Simulation summary

When Rh₂HfIn (P4/mmm) is calculated with DFT-r2SCAN, the interband imaginary permittivity ε″ at 0.5 eV is 12, the interband imaginary permittivity ε″ at 0.75 eV is 10, the interband imaginary permittivity ε″ at 1 eV is 17, the interband imaginary permittivity ε″ at 1.25 eV is 25, the interband imaginary permittivity ε″ at 1.5 eV is 22 and the interband imaginary permittivity ε″ at 2 eV is 19.
When C₁₁H₈FN₃O (Pc) is calculated with DFT-HSE06, the calculated VBM–CBM gap is 3.03 eV.
When Rb₂TlAgBr₆ (P2₁/c) is calculated with r2SCAN+rVV10, the hull distance is 0.0 meV atom⁻¹, the E_coh is 2.77 eV/atom, the density is 4.96 g/cc and the E_form (SOC) is -1.157 eV/atom.
We ran DFT-r2SCAN on SrCo₆As₄ (P6̄m2) and found that its mean Bader charge on strontium atoms is 1.28 e, its mean Bader charge on cobalt atoms is 0.17 e and its mean Bader charge on arsenic atoms is -0.57 e.
We ran DFT-r2SCAN on Zr3Pt2 (P4/mbm) and found that its CIELAB lightness is 80, its a* value is 1, its b* value is 8 and its chroma C* is 8.
We ran DFT-r2SCAN on MnCo₅ (P6̄2m) and found that its n(Mn 3d) per atom summed over filled states is 5.8, its occupied Mn 3d band center relative to the Fermi level is -2.44 eV, its n(Co 3d) per atom summed over filled states is 7.8 and its occupied Co 3d band center relative to the Fermi level is -2.73 eV.
We ran DFT-r2SCAN on Fe₂NiRuP₂ (Pmc2₁) and found that its C11 is 348 GPa, its C12 is 161 GPa, its C13 is 174 GPa, its C22 is 401 GPa, its C23 is 146 GPa and its C33 is 283 GPa.
We ran DFT-r2SCAN on Ca₂Ni₃RhGa₄ (P4̄m2) and found that its average QTAIM atomic volume of Ca is 13.3 Å3, its average QTAIM atomic volume of Ni is 17.2 Å3, its average QTAIM atomic volume of Rh is 21.1 Å3 and its average QTAIM atomic volume of Ga is 17.0 Å3.
We ran DFT-r2SCAN on Sr₂NiAgAs₂ (P6̄m2) and found that its average QTAIM atomic volume of Sr is 19.2 Å3, its average QTAIM atomic volume of Ni is 19.7 Å3, its average QTAIM atomic volume of Ag is 23.3 Å3 and its average QTAIM atomic volume of As is 29.5 Å3.
When Sr₅YSe₆ (C2/m) is calculated with r2SCAN+rVV10, the interband imaginary permittivity ε″ at 0.5 eV is 1.3, the interband imaginary permittivity ε″ at 0.75 eV is 0.31, the interband imaginary permittivity ε″ at 1 eV is 0.08, the interband imaginary permittivity ε″ at 1.25 eV is 0.12, the interband imaginary permittivity ε″ at 1.5 eV is 0.22 and the interband imaginary permittivity ε″ at 2 eV is 0.24.
We ran r2SCAN+U shifted to the HSE06 gap on Ca₂FeTeO₆ (P1̄) and found that its principal index of refraction at λ = 589 nm with vibration direction 22° from c is 2.00, its refractive index at 589 nm nearly normal to the ac plane is 2.02 and its real part of the refractive index at 589 nm with the electric field 21° off the a axis is 2.04.
We ran r2SCAN+U on Nd₂CuGe₂O₈ (Cm) and found that its max. spin moment in a sphere (excl. 4f moments) is 0.67 Bohr magnetons, its avg. spin splitting (VBM − 1 eV to VBM) is 0.012 eV, its average spin splitting in the lowest 1 eV of unoccupied states is 0.002 eV and its energy of the lowest competing magnetic order relative to the lowest altermagnetic order is -0.1 meV per magnetic atom.
When Ba₆RuAu (R3̄) is calculated with DFT-r2SCAN, the incompressibility is 13 GPa.
When Ir-193 Moessbauer spectrometry of La₂Ir₄AuAs₃ (P4̄m2) is calculated with DFT-r2SCAN, the average Mössbauer isomer shift (IS) referenced to iridium metal is -0.55 mm/s.
We ran DFT-r2SCAN on BiAlSbO6 (P-31c) and found that its interband imaginary permittivity ε″ at 3 eV is 2.0 and its interband imaginary permittivity ε″ at 5 eV is 0.78.
We ran DFT-r2SCAN on Mg₄IrZn₂ (R3̄m) and found that its mean Bader charge on magnesium atoms is 1.52 e, its mean Bader charge on iridium atoms is -2.87 e and its mean Bader charge on zinc atoms is -1.60 e.